DFT results

When hexagonal YGa2(10-11)/hexagonal V2AlC(0001) is calculated with r2SCAN+rVV10, the work of interfacial separation is 3.45 J/m2, the minimum distance across the interface d_min is 2.44 Å and the V_CPD is -0.74 eV. When hexagonal CdS(11-20)/tetragonal AlInAs2(100) [zincblende (110)] is calculated with r2SCAN+rVV10, the work of interfacial separation is 0.85 J/m2, the minimum distance across the interface d_min is 2.22 Å and the interfacial dipole shift is -0.14 eV.